Simulation summary

When V_O in a-In-Ga-O (In:Ga = 1:2) (mean over 3 sites with 2 In + 2 Ga around the O site) is calculated with DFT-HSE06 (remark: a learned potential made the glass; not checked against measurements; the RPA puts such levels lower in energy; some of its traps are shallow in r2SCAN, and may ionise in a larger cell), the transition level below conduction band (+2/0, with both charges kept at one site) is 0.28 eV.
When interstitial O in amorphous In-Ga-Zn-O with an In:Ga:Zn atomic ratio of 1:1:2 (at a site where it rests at charge 0 as a peroxide ion, with O bonded to Ga at 1.96 Å, Zn at 2.06 Å, and O bonded to Ga at 1.88 Å, Zn at 1.93 Å) is calculated with HISS (remark: a learned potential made the glass; not checked against measurements, and a related check on crystals missed; a single hole may be bound too weakly; one site in one model), the transition level below conduction band (0/-1) is 1.38 eV, the transition level below conduction band (-1/-2) is 2.27 eV, the transition level above valence band (0/-1) is 1.97 eV and the transition level above valence band (-1/-2) is 1.07 eV.
When interstitial oxygen in low-density amorphous InGaZnO4 (5.53 g/cm³) (at a site where it rests at charge 0 as a peroxide ion, with O bonded to Ga at 1.91 Å, Zn at 2.02 Å, and O bonded to Zn at 1.90 Å, In at 2.20 Å) is calculated with DFT-r2SCAN (remark: a learned potential made the glass; not checked against measurements, and a related check on crystals missed; a single hole may be bound too weakly; one site in one model; includes a lasting rearrangement of the glass; a lower form of another sort isn't counted), the transition level below conduction band (0/-1) is 0.85 eV, the transition level below conduction band (-1/-2) is 1.30 eV, the transition level above valence band (0/-1) is 0.61 eV and the transition level above valence band (-1/-2) is 0.16 eV.
We ran DFT-r2SCAN on a substitutional chlorine impurity (Cl_O) in amorphous In-Ga-Zn-O of composition In:Ga:Zn = 3:1:1 (at an O site originally bonded to Ga at 1.83 Å, In at 2.07 Å, In at 2.20 Å) (remark: a learned potential made the glass; not checked against measurements; one site in one model; in a larger cell the conduction band may take its electrons; includes a lasting rearrangement of the glass) and found that its transition level below conduction band (+1/-1) is -1.07 eV.